{"formula": "Nb₄CrSe₈", "sg": "P6₃/mmc", "case": "(0001) surface plane", "xc": "r2SCAN+rVV10", "work function [eV]": 4.44}
{"formula": "NiTaB", "sg": "Cmcm", "case": "(131) surface plane, non-spin-polarized", "xc": "r²SCAN", "work function [eV]": 4.08}
{"formula": "Zr₃N", "sg": "P6₃22", "case": "(112̄2) surface plane", "xc": "r²SCAN", "work function [eV]": 3.13}
{"formula": "Zr₂CdO₂", "sg": "I4/mmm", "case": "(102) surface plane", "xc": "r²SCAN", "work function [eV]": 3.88}
{"formula": "Sn₄Ni₃", "sg": "C2/m", "case": "(112) surface plane, non-spin-polarized", "xc": "r²SCAN", "work function [eV]": 4.43}
{"formula": "AlRh₂Li", "sg": "Fm3̄m", "case": "(210) surface plane", "xc": "r²SCAN", "work function [eV]": 3.99}
{"formula": "Co₃Sc₄B₄", "sg": "P6/mmm", "case": "(101̄1) surface plane", "xc": "r²SCAN", "work function [eV]": 3.66}
{"formula": "CoMn", "sg": "Imma", "case": "(012) surface plane", "xc": "r²SCAN", "work function [eV]": 4.01}
{"formula": "RhVTe2", "sg": "P21/m", "case": "(110) surface", "xc": "r2SCAN+rVV10", "work function [eV]": 4.47}
{"formula": "Mo3B", "sg": "Cmcm", "case": "(131) surface", "xc": "r²SCAN", "work function [eV]": 4.25}
{"formula": "CuHfSi", "sg": "Pnma", "case": "(112) surface plane", "xc": "r²SCAN", "work function [eV]": 4.32}
{"formula": "Cu₂P", "sg": "Fm3̄m", "case": "(331) surface plane", "xc": "r2SCAN+rVV10", "work function [eV]": 4.78}
{"formula": "Al₄PtRh₃", "sg": "P4/mmm", "case": "(113) surface plane", "xc": "r²SCAN", "work function [eV]": 4.59}
{"formula": "V4Rh", "sg": "C2/m", "case": "(201) surface", "xc": "r²SCAN", "work function [eV]": 3.97}
{"formula": "epsilon-Fe2N", "sg": "P-31m", "case": "(0001) surface", "xc": "r²SCAN", "work function [eV]": 5.19}
{"formula": "AlSc₃O", "sg": "Pm3̄m", "case": "(111) surface plane", "xc": "r²SCAN", "work function [eV]": 4.04}